Simulation summary

compound, case, theory, remark, result
monoclinic Ga2O3, "Li_Ga–Zr_Ga, charge 0, spin 1/2, on the Ga site with 4 O at a mean 1.84 Å and the Ga site with 6 O at a mean 2.00 Å, about C1 symmetry, nucleus: O with 3 Ga at 1.85 to 2.00 Å, 2.49 Å from the atom with the most spin", PBEsol on HSE06 geometries, -, ¹⁷O Fermi contact term -25.6 MHz; ¹⁷O anisotropic hfi parameter (A∥ − a)/2 -31.9 MHz; ¹⁷O quadrupolar coupling constant CQ 2.23 MHz; local spin population from Voronoi analysis 0.198 electrons
alpha-GaN, "B_Ga–Mg_Ga, charge 0, spin 1/2, about C1 symmetry, nucleus: Ga with 4 N at 1.88 to 1.95 Å, 1.94 Å from the atom with the most spin", HSE06, the isotropic part lacks core polarization, isotropic hyperfine parameter a(⁶⁹Ga) -94.1 MHz; anisotropic part (A∥ − a_iso)/2 of the ⁶⁹Ga hyperfine interaction 0.73 MHz
additional nickel atom in an amorphous SiOCN matrix containing 11% hydrogen, "charge 0, mean over cells", HSE06 on r2SCAN geometries, not checked against measurements; the glass is a bond-switching model; a lower path may be missing, diffusion barrier for 10 Å of travel starting at the global-minimum site 2.48 eV
zinc-blende GaP, "Ga_P defect, in its lowest form at each charge", HSE06, not checked against measurements, "relaxation volume for q = -2, EF at the VBM 9.4 Å³; ΔV_rel (q = -2, EF = EC) 15.8 Å³; formation energy shift per percent of tensile biaxial (001) strain, q = -2, at EF = EV -59 meV/%; rate of change of formation energy with axial tensile strain, stress applied along [110] only, charge -2, electron chemical potential at the valence band maximum -29 meV/%"
reaction Si2H6* → SiH3SiH2* + H* on Ni-terminated δ-Ni2Si(100) (axes b < a < c) precovered with 5.7 CO per nm², 1.05 nm² cell, rev-vdW-DF2, this method missed its lab check on clean surfaces' barriers; an adsorbate has partly split; it may split as it lands, "intrinsic activation energy of the surface step, from the adsorbed reactant 0.14 eV"
the gas-phase dissociative ionization e⁻ + SbCl2(NHtBu) → SbCl(NHtBu)⁺ + Cl + 2 e⁻, -, B2GP-PLYP-D3(BJ)//ωB97X-D3(BJ), not checked against measurements, thermodynamic threshold energy at 0 K 10.14 eV
"bare tetragonal SrTiO3(001), TiO2-ended", "ordered monolayer of the carboxylic acid C11H5F17O2 (R-COOH → RCOO* + H*, R = 1H,1H,2H,2H-perfluorodecyl, H* on a surface anion), 1.65 molecules per nm², 1 per cell", rev-vdW-DF2, -, tail gauche bond count 1 per cell; mean molecule–substrate bond count 3 per molecule; mean O_ads–Ti_surf bond length 2.07 angstrom; bond distance between the adsorbate F and the surface Ti 2.59 angstrom
"fluorinated monoclinic ZrO2(-111), with 18.0 F per nm²", "reaction Zr* + 4 F* + 4 HCOOH(g) → Zr vacancy + Zr(HCOO)4(g) + 4 HF(g) at a top Zr atom (originally bonded to 6 F; already out on the surface, 6.4 Å from its lattice site), in a rebuilt form of the surface, 1.33 nm² cell", ωB97M-V//r2SCAN+rVV10, "r2SCAN+rVV10 missed its lab check on which materials etch; the last uptake includes an O atom's return to its site; the surface has many rebuilt forms, and lower ones may exist; the surface is metastable, as it has a lower form", overall reaction energy per removed atom 3.22 eV
gas-phase dissociative electron attachment e⁻ + GeCl2(NEtMe) → GeCl2⁻ + NEtMe, -, CCSD(T)//ωB97X-D3(BJ), not checked against measurements, thermodynamic threshold energy at 0 K -0.15 eV
oxygen-doped 2H-WSe2 (P63/mmc) at a doping concentration of 2.0×10²¹ cm⁻³ (6.25% of Se sites), "bulk layered crystal, periodic array of neutral dopants, at the undoped r2SCAN+rVV10 lattice, no spin-orbit coupling", LAK on r2SCAN+rVV10 geometries, not checked against measurements, "ΔE_VBM (doped minus undoped, host cores aligned) 0.171 eV; spectral weight retained by the valence band edge 85 %; fraction of the valence band edge state on oxygen 7.5 %; CBM shift upon doping, with host-core alignment 0.128 eV; spectral weight retained by the conduction band edge 84 %; O share of the CB edge 1.1 %"
gas-phase dissociative electron attachment e⁻ + SeH(hmds) → Se(hmds)⁻ + H, hmds: bis(trimethylsilyl)amido, r2SCAN-D4//ωB97X-D3(BJ), not checked against measurements, thermodynamic threshold energy at 0 K 0.87 eV
uncovered (111) face of rhodium, "C atom (bonded to 3 H and Si) of intact adsorbed SiMeCl3, coverage 1.01 per nm²", PBEsol ΔSCF on r2SCAN+rVV10 geometries, "its lab check passed, but had no case like this; at best metastable, as a reacted form is lower", BE(C 1s) relative to the Fermi edge with single-line experimental calibration 284.46 eV
reaction Rh(CH2CHCH2)(CO)2* → Rh(CH2CHCH2)(CO)* + CO* on Si-terminated MnP-type RhSi(011) (axes b < a < c) precovered with 20.2 Rh per nm², 1.58 nm² cell, harmonic transition-state theory on r2SCAN+rVV10//rev-vdW-DF2, "the same calculation in rev-vdW-DF2 missed its lab check on clean surfaces' barriers; the surface itself rearranges; may be too fast, as any rise to the separated fragments isn't counted", "log10 γ at 300 °C, γ = reaction probability per gas-surface collision 0.0"
amorphous phase of In-Ga-Zn-O with 10:1:1 cation stoichiometry, "O atom (bonded to 3 In and 1 Zn; 3.80 Å from the defect) at interstitial H (charge -1; as a hydroxyl; nearest metals In at 2.7 Å, In at 2.8 Å, Zn at 2.9 Å, In at 3.2 Å and In at 3.3 Å)", HSE06 on r2SCAN geometries, "such values missed their lab check; a learned potential made the glass; it may ionize in a larger cell; metals trap two of the electrons, and in HSE06 such forms are almost never as stable as charge +1; the sign means little, as η is near 1", ¹⁷O NMR quadrupolar coupling parameter C_Q -1.79 MHz
V_O near the SiO2/polar-face 4H-SiC interface (model 3), "0.7 Å into the amorphous SiO2 from interface 1, the Si face, (0001), of 4H-SiC against SiO2, total charge 0, reaction: among the atoms of Si-Si + H2, a step that breaks H-H and forms Si-H and Si-H", HISS, one path at one site in one model; a more direct path may be much lower; not checked against measurements, forward energy barrier 1.27 eV; reverse reaction barrier 3.62 eV
Ni(CH2CHCH2)2 adsorbed on the Si-terminated NiSi2(111) surface pre-covered by 7.8 H nm⁻², 1.15 nm² cell, rev-vdW-DF2, "the layer rearranges into a higher form than its reference, and a lower one may exist", Bader net charge Q_ads -1.22 e; ΔΦ_ads -0.79 eV; highest harmonic vibrational frequency of the adsorbate 3103 cm⁻¹